Computed values

Na5Mn2AlF12 in P-1, (112) slab; r2SCAN+U; surface energy 0.49 J/m²
(OF2)(CF4) in P2_1; BSE on r2SCAN; linear dichroism of the O K edge 13.46 Mb; depth of the O K edge's first peak under the conduction band by the Bethe-Salpeter equation 10 eV
BaCa6Pd3O12 in C2, (11-1) slab; DFT-r2SCAN; surface energy 0.87 J/m²
tantalum disulphide in P6_3mc; DFT-r2SCAN; contrast of the reflectance between polarisations at 633 nm 9 points